Relaxed structures from a DFT study of Ir(CH2CHCH2)3 adsorbed on Ir(111) precovered with 5.6 NH per nm²

They can include metastable forms and reference structures, such as a clean host or a free molecule. Learned potentials proposed many of the starting structures, and made any amorphous part.

A slab (C9H24Ir151N9), relaxed in rev-vdW-DF2 with the first 100 atoms held:
193
Lattice="13.643 0 0 -6.8215 11.8152 0 0 0 32.5" pbc="T T F"
Ir 1.364 0.788 6
Ir 4.093 0.788 6
Ir 6.821 0.788 6
Ir 9.55 0.788 6
Ir 12.279 0.788 6
Ir 0 3.151 6
Ir 2.729 3.151 6
Ir 5.457 3.151 6
Ir 8.186 3.151 6
Ir 10.914 3.151 6
Ir -1.364 5.514 6
Ir 1.364 5.514 6
Ir 4.093 5.514 6
Ir 6.822 5.514 6
Ir 9.55 5.514 6
Ir -2.729 7.877 6
Ir 0 7.877 6
Ir 2.729 7.877 6
Ir 5.457 7.877 6
Ir 8.186 7.877 6
Ir -4.093 10.24 6
Ir -1.364 10.24 6
Ir 1.364 10.24 6
Ir 4.093 10.24 6
Ir 6.822 10.24 6
Ir 0 0 8.228
Ir 2.729 0 8.228
Ir 5.457 0 8.228
Ir 8.186 0 8.228
Ir 10.914 0 8.228
Ir -1.364 2.363 8.228
Ir 1.364 2.363 8.228
Ir 4.093 2.363 8.228
Ir 6.822 2.363 8.228
Ir 9.55 2.363 8.228
Ir -2.729 4.726 8.228
Ir 0 4.726 8.228
Ir 2.729 4.726 8.228
Ir 5.457 4.726 8.228
Ir 8.186 4.726 8.228
Ir -4.093 7.089 8.228
Ir -1.364 7.089 8.228
Ir 1.364 7.089 8.228
Ir 4.093 7.089 8.228
Ir 6.821 7.089 8.228
Ir -5.457 9.452 8.228
Ir -2.729 9.452 8.228
Ir 0 9.452 8.228
Ir 2.729 9.452 8.228
Ir 5.457 9.452 8.228
Ir 0 1.575 10.456
Ir 2.729 1.575 10.456
Ir 5.457 1.575 10.456
Ir 8.186 1.575 10.456
Ir 10.914 1.575 10.456
Ir -1.364 3.938 10.456
Ir 1.364 3.938 10.456
Ir 4.093 3.938 10.456
Ir 6.822 3.938 10.456
Ir 9.55 3.938 10.456
Ir -2.729 6.301 10.456
Ir 0 6.301 10.456
Ir 2.729 6.301 10.456
Ir 5.457 6.301 10.456
Ir 8.186 6.301 10.456
Ir -4.093 8.665 10.456
Ir -1.364 8.665 10.456
Ir 1.364 8.665 10.456
Ir 4.093 8.665 10.456
Ir 6.821 8.665 10.456
Ir -5.457 11.027 10.456
Ir -2.729 11.027 10.456
Ir 0 11.027 10.456
Ir 2.729 11.027 10.456
Ir 5.457 11.027 10.456
Ir 1.364 0.788 12.684
Ir 4.093 0.788 12.684
Ir 6.821 0.788 12.684
Ir 9.55 0.788 12.684
Ir 12.279 0.788 12.684
Ir 0 3.151 12.684
Ir 2.729 3.151 12.684
Ir 5.457 3.151 12.684
Ir 8.186 3.151 12.684
Ir 10.914 3.151 12.684
Ir -1.364 5.514 12.684
Ir 1.364 5.514 12.684
Ir 4.093 5.514 12.684
Ir 6.822 5.514 12.684
Ir 9.55 5.514 12.684
Ir -2.729 7.877 12.684
Ir 0 7.877 12.684
Ir 2.729 7.877 12.684
Ir 5.457 7.877 12.684
Ir 8.186 7.877 12.684
Ir -4.093 10.24 12.684
Ir -1.364 10.24 12.684
Ir 1.364 10.24 12.684
Ir 4.093 10.24 12.684
Ir 6.822 10.24 12.684
Ir 13.639 0 14.847
Ir 2.734 0.001 14.92
Ir 8.186 0.008 14.894
Ir 1.367 2.36 14.929
Ir 4.093 2.372 14.89
Ir 6.815 2.362 14.921
Ir 9.547 2.368 14.87
Ir 12.281 2.355 14.931
Ir -0.001 4.726 14.857
Ir 2.725 4.734 14.926
Ir 5.454 4.724 14.852
Ir 8.184 4.718 14.925
Ir 10.916 4.717 14.913
Ir -4.092 7.096 14.889
Ir -1.369 7.084 14.924
Ir 1.355 7.095 14.919
Ir 4.102 7.087 14.895
Ir 6.828 7.073 14.899
Ir -0.002 9.438 14.927
Ir -5.455 9.453 14.909
Ir -2.725 9.458 14.878
Ir 2.733 9.455 14.883
Ir 5.459 9.452 14.914
Ir -1.359 11.807 14.918
Ir 4.089 11.814 14.925
Ir -0.001 1.565 17.134
Ir 8.151 1.603 17.133
Ir 10.894 1.576 17.116
Ir -1.316 3.912 17.13
Ir 6.771 3.911 17.126
Ir -2.732 6.293 17.139
Ir -0.036 6.31 17.146
Ir 2.731 6.311 17.117
Ir 5.499 6.309 17.146
Ir -1.377 8.625 17.135
Ir 6.824 8.614 17.064
Ir -5.497 10.999 17.132
Ir 0.045 11.035 17.12
Ir 5.395 10.996 17.148
Ir 5.502 1.539 17.157
Ir 2.743 1.606 17.155
Ir 1.417 3.908 17.162
Ir 9.552 3.939 17.232
Ir 4.06 3.975 17.16
Ir 8.19 6.339 17.157
Ir -4.133 8.699 17.15
Ir 4.158 8.653 17.168
Ir -2.739 11.02 17.222
Ir 2.757 11.028 17.162
Ir 1.32 8.633 17.307
N 4.106 0.843 18.433
N 9.537 2.29 18.43
N 0.038 4.725 18.393
N 5.452 4.737 18.407
N 9.543 5.576 18.437
N 2.813 7.827 18.432
N -2.723 9.374 18.43
N 1.37 10.32 18.446
N 6.783 11.791 18.365
H 0.045 4.721 19.418
H 5.455 4.746 19.431
H 6.753 11.764 19.416
H 4.11 0.839 19.459
H 9.543 2.268 19.456
H 9.541 5.585 19.461
H 2.84 7.804 19.456
H -2.717 9.361 19.456
H 1.349 10.344 19.47
H 6.402 9.4 19.784
H 11.719 1.271 19.928
H 1.932 0.757 20.01
H 4.339 10.342 20.768
C 6.351 9.545 20.867
H -4.738 10.251 20.902
C 11.836 1.117 21.005
C 1.771 0.58 21.076
H -0.115 2.47 21.118
C 5.149 10.034 21.437
H 10.929 0.819 21.542
H 6.991 8.879 21.456
C -4.926 11.078 21.594
H 1.985 1.432 21.729
C -0.798 1.84 21.696
Ir 6.626 11.579 21.777
C 5.117 10.361 22.824
C -5.303 10.822 22.944
C -0.516 1.537 23.058
H 4.229 10.861 23.22
H -5.325 9.785 23.288
H 0.353 2.009 23.523
H 5.645 9.731 23.543
H 12.314 1.295 23.744
H -5.081 11.557 23.72

A slab (C9H24Ir151N9), relaxed in rev-vdW-DF2 with the first 100 atoms held:
193
Lattice="13.643 0 0 -6.8215 11.8152 0 0 0 32.5" pbc="T T F"
Ir 1.364 0.788 6
Ir 4.093 0.788 6
Ir 6.821 0.788 6
Ir 9.55 0.788 6
Ir 12.279 0.788 6
Ir 0 3.151 6
Ir 2.729 3.151 6
Ir 5.457 3.151 6
Ir 8.186 3.151 6
Ir 10.914 3.151 6
Ir -1.364 5.514 6
Ir 1.364 5.514 6
Ir 4.093 5.514 6
Ir 6.822 5.514 6
Ir 9.55 5.514 6
Ir -2.729 7.877 6
Ir 0 7.877 6
Ir 2.729 7.877 6
Ir 5.457 7.877 6
Ir 8.186 7.877 6
Ir -4.093 10.24 6
Ir -1.364 10.24 6
Ir 1.364 10.24 6
Ir 4.093 10.24 6
Ir 6.822 10.24 6
Ir 0 0 8.228
Ir 2.729 0 8.228
Ir 5.457 0 8.228
Ir 8.186 0 8.228
Ir 10.914 0 8.228
Ir -1.364 2.363 8.228
Ir 1.364 2.363 8.228
Ir 4.093 2.363 8.228
Ir 6.822 2.363 8.228
Ir 9.55 2.363 8.228
Ir -2.729 4.726 8.228
Ir 0 4.726 8.228
Ir 2.729 4.726 8.228
Ir 5.457 4.726 8.228
Ir 8.186 4.726 8.228
Ir -4.093 7.089 8.228
Ir -1.364 7.089 8.228
Ir 1.364 7.089 8.228
Ir 4.093 7.089 8.228
Ir 6.821 7.089 8.228
Ir -5.457 9.452 8.228
Ir -2.729 9.452 8.228
Ir 0 9.452 8.228
Ir 2.729 9.452 8.228
Ir 5.457 9.452 8.228
Ir 0 1.575 10.456
Ir 2.729 1.575 10.456
Ir 5.457 1.575 10.456
Ir 8.186 1.575 10.456
Ir 10.914 1.575 10.456
Ir -1.364 3.938 10.456
Ir 1.364 3.938 10.456
Ir 4.093 3.938 10.456
Ir 6.822 3.938 10.456
Ir 9.55 3.938 10.456
Ir -2.729 6.301 10.456
Ir 0 6.301 10.456
Ir 2.729 6.301 10.456
Ir 5.457 6.301 10.456
Ir 8.186 6.301 10.456
Ir -4.093 8.665 10.456
Ir -1.364 8.665 10.456
Ir 1.364 8.665 10.456
Ir 4.093 8.665 10.456
Ir 6.821 8.665 10.456
Ir -5.457 11.027 10.456
Ir -2.729 11.027 10.456
Ir 0 11.027 10.456
Ir 2.729 11.027 10.456
Ir 5.457 11.027 10.456
Ir 1.364 0.788 12.684
Ir 4.093 0.788 12.684
Ir 6.821 0.788 12.684
Ir 9.55 0.788 12.684
Ir 12.279 0.788 12.684
Ir 0 3.151 12.684
Ir 2.729 3.151 12.684
Ir 5.457 3.151 12.684
Ir 8.186 3.151 12.684
Ir 10.914 3.151 12.684
Ir -1.364 5.514 12.684
Ir 1.364 5.514 12.684
Ir 4.093 5.514 12.684
Ir 6.822 5.514 12.684
Ir 9.55 5.514 12.684
Ir -2.729 7.877 12.684
Ir 0 7.877 12.684
Ir 2.729 7.877 12.684
Ir 5.457 7.877 12.684
Ir 8.186 7.877 12.684
Ir -4.093 10.24 12.684
Ir -1.364 10.24 12.684
Ir 1.364 10.24 12.684
Ir 4.093 10.24 12.684
Ir 6.822 10.24 12.684
Ir 13.639 0 14.846
Ir 2.734 0 14.921
Ir 8.185 0.008 14.894
Ir 1.367 2.361 14.927
Ir 4.092 2.372 14.891
Ir 6.814 2.361 14.923
Ir 9.547 2.368 14.87
Ir 12.281 2.356 14.93
Ir -0.001 4.727 14.857
Ir 2.725 4.735 14.926
Ir 5.454 4.724 14.853
Ir 8.184 4.718 14.925
Ir 10.916 4.717 14.913
Ir -4.092 7.096 14.889
Ir -1.369 7.084 14.925
Ir 1.355 7.095 14.919
Ir 4.102 7.087 14.895
Ir 6.828 7.073 14.9
Ir -0.002 9.438 14.927
Ir -5.455 9.453 14.908
Ir -2.726 9.458 14.879
Ir 2.733 9.455 14.883
Ir 5.459 9.452 14.915
Ir -1.36 11.807 14.919
Ir 4.089 11.814 14.925
Ir 0 1.565 17.127
Ir 8.151 1.604 17.135
Ir 10.894 1.575 17.114
Ir -1.316 3.912 17.13
Ir 6.771 3.911 17.127
Ir -2.732 6.292 17.14
Ir -0.036 6.31 17.146
Ir 2.731 6.311 17.117
Ir 5.499 6.31 17.146
Ir -1.378 8.625 17.136
Ir 6.824 8.614 17.065
Ir -4.134 8.699 17.149
Ir -5.499 10.999 17.131
Ir 0.044 11.036 17.122
Ir 5.395 10.997 17.147
Ir 5.5 1.539 17.16
Ir 2.741 1.607 17.153
Ir 1.417 3.909 17.16
Ir 9.552 3.938 17.234
Ir 4.06 3.976 17.16
Ir 8.19 6.338 17.157
Ir 4.158 8.654 17.167
Ir -2.74 11.021 17.226
Ir 2.757 11.028 17.16
Ir 1.319 8.634 17.308
N 4.097 0.846 18.435
N 9.541 2.287 18.432
N 0.039 4.725 18.393
N 5.452 4.737 18.407
N 9.542 5.576 18.437
N 2.814 7.828 18.431
N -2.725 9.373 18.43
N 1.371 10.321 18.445
N 6.783 11.794 18.364
H 0.053 4.723 19.418
H 5.455 4.746 19.431
H 6.762 11.788 19.4
H 4.088 0.855 19.46
H 9.554 2.26 19.458
H 9.537 5.586 19.461
H 2.842 7.807 19.455
H -2.724 9.355 19.455
H 1.358 10.348 19.469
H 6.015 9.709 19.94
H 11.596 0.793 20.129
H 1.461 1.346 20.417
H -0.985 2.261 20.444
H -4.717 11.439 20.385
C 12.16 1.381 20.861
C 1.612 0.411 20.966
C 5.865 9.85 21.014
H 4.847 9.64 21.355
H 7.948 9.39 21.473
C 6.96 9.615 21.891
Ir 6.561 11.717 22.041
C 11.787 1.372 22.228
H 3.835 11.325 22.215
C 1.772 0.434 22.382
H 0.806 2.356 22.709
C 11.317 0.155 22.8
H 12.044 2.213 22.874
H -4.469 11.474 22.892
C 0.981 1.361 23.13
C 6.818 9.923 23.279
H 5.873 9.711 23.784
H 11.162 0.118 23.88
H 7.699 9.858 23.922
H 1.022 1.324 24.22

A slab (C9H24Ir151N9), relaxed in rev-vdW-DF2 with the first 100 atoms held:
193
Lattice="13.643 0 0 -6.8215 11.8152 0 0 0 32.5" pbc="T T F"
Ir 1.364 0.788 6
Ir 4.093 0.788 6
Ir 6.821 0.788 6
Ir 9.55 0.788 6
Ir 12.279 0.788 6
Ir 0 3.151 6
Ir 2.729 3.151 6
Ir 5.457 3.151 6
Ir 8.186 3.151 6
Ir 10.914 3.151 6
Ir -1.364 5.514 6
Ir 1.364 5.514 6
Ir 4.093 5.514 6
Ir 6.822 5.514 6
Ir 9.55 5.514 6
Ir -2.729 7.877 6
Ir 0 7.877 6
Ir 2.729 7.877 6
Ir 5.457 7.877 6
Ir 8.186 7.877 6
Ir -4.093 10.24 6
Ir -1.364 10.24 6
Ir 1.364 10.24 6
Ir 4.093 10.24 6
Ir 6.822 10.24 6
Ir 0 0 8.228
Ir 2.729 0 8.228
Ir 5.457 0 8.228
Ir 8.186 0 8.228
Ir 10.914 0 8.228
Ir -1.364 2.363 8.228
Ir 1.364 2.363 8.228
Ir 4.093 2.363 8.228
Ir 6.822 2.363 8.228
Ir 9.55 2.363 8.228
Ir -2.729 4.726 8.228
Ir 0 4.726 8.228
Ir 2.729 4.726 8.228
Ir 5.457 4.726 8.228
Ir 8.186 4.726 8.228
Ir -4.093 7.089 8.228
Ir -1.364 7.089 8.228
Ir 1.364 7.089 8.228
Ir 4.093 7.089 8.228
Ir 6.821 7.089 8.228
Ir -5.457 9.452 8.228
Ir -2.729 9.452 8.228
Ir 0 9.452 8.228
Ir 2.729 9.452 8.228
Ir 5.457 9.452 8.228
Ir 0 1.575 10.456
Ir 2.729 1.575 10.456
Ir 5.457 1.575 10.456
Ir 8.186 1.575 10.456
Ir 10.914 1.575 10.456
Ir -1.364 3.938 10.456
Ir 1.364 3.938 10.456
Ir 4.093 3.938 10.456
Ir 6.822 3.938 10.456
Ir 9.55 3.938 10.456
Ir -2.729 6.301 10.456
Ir 0 6.301 10.456
Ir 2.729 6.301 10.456
Ir 5.457 6.301 10.456
Ir 8.186 6.301 10.456
Ir -4.093 8.665 10.456
Ir -1.364 8.665 10.456
Ir 1.364 8.665 10.456
Ir 4.093 8.665 10.456
Ir 6.821 8.665 10.456
Ir -5.457 11.027 10.456
Ir -2.729 11.027 10.456
Ir 0 11.027 10.456
Ir 2.729 11.027 10.456
Ir 5.457 11.027 10.456
Ir 1.364 0.788 12.684
Ir 4.093 0.788 12.684
Ir 6.821 0.788 12.684
Ir 9.55 0.788 12.684
Ir 12.279 0.788 12.684
Ir 0 3.151 12.684
Ir 2.729 3.151 12.684
Ir 5.457 3.151 12.684
Ir 8.186 3.151 12.684
Ir 10.914 3.151 12.684
Ir -1.364 5.514 12.684
Ir 1.364 5.514 12.684
Ir 4.093 5.514 12.684
Ir 6.822 5.514 12.684
Ir 9.55 5.514 12.684
Ir -2.729 7.877 12.684
Ir 0 7.877 12.684
Ir 2.729 7.877 12.684
Ir 5.457 7.877 12.684
Ir 8.186 7.877 12.684
Ir -4.093 10.24 12.684
Ir -1.364 10.24 12.684
Ir 1.364 10.24 12.684
Ir 4.093 10.24 12.684
Ir 6.822 10.24 12.684
Ir 13.639 0.004 14.846
Ir 8.187 0.004 14.884
Ir 1.363 2.363 14.921
Ir 4.089 2.373 14.888
Ir 6.813 2.366 14.896
Ir 9.554 2.364 14.863
Ir -2.729 4.724 14.86
Ir 0.001 4.727 14.871
Ir 2.731 4.727 14.928
Ir 5.445 4.729 14.915
Ir 8.201 4.725 14.937
Ir -4.089 7.094 14.908
Ir -1.358 7.087 14.926
Ir 1.363 7.099 14.913
Ir 4.102 7.083 14.894
Ir 6.816 7.085 14.886
Ir -0.002 9.438 14.923
Ir -5.456 9.451 14.919
Ir -2.732 9.457 14.893
Ir 2.735 9.454 14.877
Ir 5.464 9.454 14.919
Ir -4.086 11.812 14.921
Ir -1.362 11.805 14.914
Ir 4.091 11.807 14.929
Ir -1.364 2.385 14.962
Ir 6.794 3.934 17.046
Ir 10.902 1.542 17.134
Ir 0.008 1.563 17.129
Ir 2.74 1.602 17.134
Ir 5.495 1.581 17.137
Ir 8.131 1.587 17.121
Ir 1.407 3.909 17.123
Ir -2.719 6.27 17.093
Ir -0.002 6.325 17.144
Ir 2.746 6.304 17.105
Ir 8.155 6.287 17.128
Ir -1.38 8.634 17.118
Ir 6.787 8.643 17.131
Ir -5.499 11.038 17.121
Ir 0.043 11.046 17.113
Ir 2.737 11.023 17.144
Ir 5.402 10.994 17.144
Ir 4.085 3.975 17.194
Ir 5.459 6.259 17.2
Ir -4.106 8.671 17.222
Ir 4.157 8.657 17.159
Ir -2.739 11.021 17.225
Ir -1.337 3.876 17.308
Ir 9.483 3.967 17.256
Ir 1.31 8.634 17.305
N 4.104 0.857 18.415
N 9.511 2.269 18.396
N -2.746 4.795 18.443
N 0.131 4.769 18.411
N 2.806 7.831 18.414
N 8.116 7.844 18.428
N 1.364 10.318 18.442
N 6.777 11.796 18.395
N -2.664 9.405 18.459
C 5.343 6.287 19.326
H 4.111 0.886 19.44
H 9.48 2.275 19.422
C 4.181 3.953 19.353
H 0.172 4.774 19.435
H 2.824 7.801 19.44
H 6.762 11.798 19.419
H 4.965 3.208 19.528
H -2.756 4.817 19.47
H 6.497 6.133 19.549
H 8.099 7.848 19.455
H -2.662 9.402 19.484
H 1.365 10.352 19.466
H 5.111 7.318 19.614
H 3.225 3.547 19.718
H 7.081 3.106 19.772
H 8.534 5.074 19.907
C 4.478 5.279 19.988
H 3.563 5.739 20.396
C 7.248 3.55 20.76
C 8.144 4.654 20.845
Ir 6.181 5.419 21.308
H 7.133 2.869 21.608
C 8.327 5.349 22.07
H 8.94 6.253 22.079
H 4.023 6.908 22.125
C 5.076 6.962 22.42
H 5.483 7.974 22.487
H 4.196 4.355 22.802
C 5.234 4.595 23.046
H 8.299 4.796 23.013
C 5.623 5.959 23.272
H 5.762 3.814 23.6
H 6.444 6.194 23.953

A slab (C9H24Ir151N9), relaxed in rev-vdW-DF2 with the first 100 atoms held:
193
Lattice="13.643 0 0 -6.8215 11.8152 0 0 0 32.5" pbc="T T F"
Ir 1.364 0.788 6
Ir 4.093 0.788 6
Ir 6.821 0.788 6
Ir 9.55 0.788 6
Ir 12.279 0.788 6
Ir 0 3.151 6
Ir 2.729 3.151 6
Ir 5.457 3.151 6
Ir 8.186 3.151 6
Ir 10.914 3.151 6
Ir -1.364 5.514 6
Ir 1.364 5.514 6
Ir 4.093 5.514 6
Ir 6.822 5.514 6
Ir 9.55 5.514 6
Ir -2.729 7.877 6
Ir 0 7.877 6
Ir 2.729 7.877 6
Ir 5.457 7.877 6
Ir 8.186 7.877 6
Ir -4.093 10.24 6
Ir -1.364 10.24 6
Ir 1.364 10.24 6
Ir 4.093 10.24 6
Ir 6.822 10.24 6
Ir 0 0 8.228
Ir 2.729 0 8.228
Ir 5.457 0 8.228
Ir 8.186 0 8.228
Ir 10.914 0 8.228
Ir -1.364 2.363 8.228
Ir 1.364 2.363 8.228
Ir 4.093 2.363 8.228
Ir 6.822 2.363 8.228
Ir 9.55 2.363 8.228
Ir -2.729 4.726 8.228
Ir 0 4.726 8.228
Ir 2.729 4.726 8.228
Ir 5.457 4.726 8.228
Ir 8.186 4.726 8.228
Ir -4.093 7.089 8.228
Ir -1.364 7.089 8.228
Ir 1.364 7.089 8.228
Ir 4.093 7.089 8.228
Ir 6.821 7.089 8.228
Ir -5.457 9.452 8.228
Ir -2.729 9.452 8.228
Ir 0 9.452 8.228
Ir 2.729 9.452 8.228
Ir 5.457 9.452 8.228
Ir 0 1.575 10.456
Ir 2.729 1.575 10.456
Ir 5.457 1.575 10.456
Ir 8.186 1.575 10.456
Ir 10.914 1.575 10.456
Ir -1.364 3.938 10.456
Ir 1.364 3.938 10.456
Ir 4.093 3.938 10.456
Ir 6.822 3.938 10.456
Ir 9.55 3.938 10.456
Ir -2.729 6.301 10.456
Ir 0 6.301 10.456
Ir 2.729 6.301 10.456
Ir 5.457 6.301 10.456
Ir 8.186 6.301 10.456
Ir -4.093 8.665 10.456
Ir -1.364 8.665 10.456
Ir 1.364 8.665 10.456
Ir 4.093 8.665 10.456
Ir 6.821 8.665 10.456
Ir -5.457 11.027 10.456
Ir -2.729 11.027 10.456
Ir 0 11.027 10.456
Ir 2.729 11.027 10.456
Ir 5.457 11.027 10.456
Ir 1.364 0.788 12.684
Ir 4.093 0.788 12.684
Ir 6.821 0.788 12.684
Ir 9.55 0.788 12.684
Ir 12.279 0.788 12.684
Ir 0 3.151 12.684
Ir 2.729 3.151 12.684
Ir 5.457 3.151 12.684
Ir 8.186 3.151 12.684
Ir 10.914 3.151 12.684
Ir -1.364 5.514 12.684
Ir 1.364 5.514 12.684
Ir 4.093 5.514 12.684
Ir 6.822 5.514 12.684
Ir 9.55 5.514 12.684
Ir -2.729 7.877 12.684
Ir 0 7.877 12.684
Ir 2.729 7.877 12.684
Ir 5.457 7.877 12.684
Ir 8.186 7.877 12.684
Ir -4.093 10.24 12.684
Ir -1.364 10.24 12.684
Ir 1.364 10.24 12.684
Ir 4.093 10.24 12.684
Ir 6.822 10.24 12.684
Ir 13.639 0 14.846
Ir 2.734 0 14.92
Ir 8.186 0.009 14.894
Ir 1.367 2.361 14.927
Ir 4.092 2.372 14.891
Ir 6.814 2.361 14.922
Ir 9.547 2.367 14.871
Ir 12.281 2.356 14.931
Ir -0.001 4.727 14.857
Ir 2.725 4.735 14.926
Ir 5.454 4.724 14.853
Ir 8.184 4.718 14.925
Ir 10.916 4.717 14.913
Ir -4.092 7.096 14.889
Ir -1.369 7.084 14.925
Ir 1.355 7.095 14.919
Ir 4.102 7.087 14.895
Ir 6.828 7.073 14.9
Ir -0.002 9.438 14.927
Ir -5.455 9.452 14.908
Ir -2.726 9.458 14.879
Ir 2.733 9.455 14.883
Ir 5.459 9.452 14.915
Ir -1.36 11.807 14.919
Ir 4.089 11.814 14.925
Ir 0 1.565 17.127
Ir 8.151 1.604 17.134
Ir 10.894 1.575 17.115
Ir -1.316 3.912 17.13
Ir 6.771 3.911 17.126
Ir -2.731 6.293 17.14
Ir -0.035 6.311 17.146
Ir 2.731 6.311 17.117
Ir 5.499 6.31 17.146
Ir -1.378 8.625 17.136
Ir 6.824 8.614 17.066
Ir -4.134 8.699 17.149
Ir -5.499 10.998 17.129
Ir 0.044 11.035 17.122
Ir 5.395 10.997 17.148
Ir 5.5 1.539 17.16
Ir 2.742 1.607 17.153
Ir 1.417 3.909 17.16
Ir 9.552 3.938 17.234
Ir 4.06 3.976 17.16
Ir 8.19 6.338 17.157
Ir 4.159 8.654 17.167
Ir -2.74 11.021 17.225
Ir 2.757 11.028 17.16
Ir 1.319 8.634 17.308
N 4.097 0.846 18.435
N 9.541 2.287 18.432
N 0.039 4.725 18.393
N 5.452 4.737 18.407
N 9.542 5.576 18.437
N 2.814 7.828 18.431
N -2.725 9.374 18.43
N 1.371 10.321 18.445
N 6.784 11.793 18.364
H 0.053 4.724 19.417
H 5.455 4.746 19.431
H 6.769 11.788 19.4
H 4.087 0.854 19.46
H 9.552 2.261 19.458
H 9.537 5.586 19.461
H 2.843 7.807 19.455
H -2.723 9.355 19.455
H 1.358 10.348 19.469
H 5.955 9.74 19.947
H 11.638 0.834 20.177
H -4.694 11.375 20.333
H 1.537 1.3 20.391
H -0.891 2.271 20.45
C 1.673 0.357 20.931
C 12.24 1.409 20.888
C 5.843 9.878 21.027
H 7.924 9.348 21.418
H 4.831 9.7 21.4
C 6.958 9.602 21.867
Ir 6.63 11.714 22.043
C 1.864 0.365 22.343
C 11.909 1.42 22.266
H 3.899 11.41 22.301
H 0.969 2.314 22.704
H -4.391 11.383 22.834
C 11.419 0.221 22.86
H 12.209 2.259 22.897
C 1.12 1.311 23.114
C 6.865 9.904 23.261
H 5.929 9.717 23.792
H 11.296 0.195 23.945
H 7.762 9.806 23.878
H 1.184 1.263 24.203
